DFT results

## 4H-SiC (space group P63mc), interstitial H, 4H polytype, charge +1, Cs symmetry, local vibrational mode: the highest of 3, mainly a stretch of C-H
r2SCAN meta-GGA results
remark: the neighbours' giving way would lower it by roughly 1%
1D anharmonic fundamental frequency along this mode: 2570 cm^-1
anharmonic first-overtone frequency: 4924 cm^-1
anharmonic fundamental wavenumber with deuterium substituted for hydrogen: 1932 cm^-1
hydrogen-to-deuterium ratio of anharmonic vibrational wavenumbers: 1.330
relative anharmonic shift from the harmonic wavenumber: -7.2 %

## zinc-blende InP (space group F-43m), H_{i} defect, charge +1, C3v symmetry, local vibrational mode: the highest of 4 found about its light atoms, mainly a stretch of P-H
r2SCAN meta-GGA results
remark: further local modes may be missing; the neighbours' giving way would lower it by roughly 1%
1D anharmonic fundamental frequency along this mode: 2296 cm^-1
anharmonic first-overtone frequency: 4545 cm^-1
anharmonic fundamental wavenumber with deuterium substituted for hydrogen: 1657 cm^-1
hydrogen-to-deuterium ratio of anharmonic vibrational wavenumbers: 1.386
relative anharmonic shift from the harmonic wavenumber: -2.6 %

## wurtzite GaN (space group P63mc), vacancy of Ga next to interstitial H, charge -2, Cs symmetry, local vibrational mode: the highest of 4, mainly a stretch of N-H
r2SCAN meta-GGA results
1D anharmonic fundamental frequency along this mode: 3063 cm^-1
anharmonic first-overtone frequency: 5942 cm^-1
anharmonic fundamental wavenumber with deuterium substituted for hydrogen: 2274 cm^-1
hydrogen-to-deuterium ratio of anharmonic vibrational wavenumbers: 1.347
relative anharmonic shift from the harmonic wavenumber: -5.4 %

## alpha-Ge, H_{i} defect, at the measured lattice, charge -1, C3v symmetry, local vibrational mode: the highest of 2, mainly a stretch of Ge-H
r2SCAN meta-GGA results
remark: the cell may be too small; the neighbours' giving way would lower it by roughly 3%
1D anharmonic fundamental frequency along this mode: 1331 cm^-1
anharmonic first-overtone frequency: 2575 cm^-1
anharmonic fundamental wavenumber with deuterium substituted for hydrogen: 964 cm^-1
hydrogen-to-deuterium ratio of anharmonic vibrational wavenumbers: 1.381
relative anharmonic shift from the harmonic wavenumber: -6.8 %